{"compound": "Si4CGe3", "space_group": "Amm2", "method": "MACE-MPA-0 (machine-learned potential)", "volume per atom [Å3/atom]": 18.5}
{"compound": "YLa5O9", "space_group": "R3", "system": "+3.6% biaxial strain parallel to (0001)", "method": "SevenNet-0 (machine-learned potential)", "volume per atom [Å3/atom]": 16.5}
{"compound": "SnPtS4", "system": "sheet", "method": "DFT (PBE)", "a [Å]": 3.638, "unit-cell parameter b [Å]": 6.284, "average nearest-neighbor distance [Å]": 2.440, "thickness d from the bottommost to the topmost atom [Å]": 2.811, "shortest S–neighbor distance in the first coordination shell [Å]": 2.410, "longest S bond length in the first coordination shell [Å]": 2.586}
{"compound": "SnWO5", "space_group": "Pmc21", "system": "-2% uniaxial strain along [001]", "method": "DFT (PBEsol)", "remark": "doubtful: two programs disagree under PBEsol", "harmonic average of the effective mass of holes over crystal directions [m_e]": 4.085}